Task: estimate the HSE result for a calcium atom occupying a magnesium lattice site (Ca_Mg) in cubic AgAuMg2 (#225) (site fraction 1/16).
Answer: D(E) averaged from about 0.4 eV below to about 0.4 eV above EF 0.248 states/eV per atom

Q: What does HSE give for neutral cobalt on the aluminum site (Co_Al) in hexagonal Al3CuCoRhHf3 (#174) (supercell of 27 atoms)?
A: The D(E) averaged from about 0.4 eV below to about 0.4 eV above EF is 0.313 states/eV per atom, the spin polarisation near the Fermi level is 0.71 % and the highest spin moment of any atom is 1.915 μB.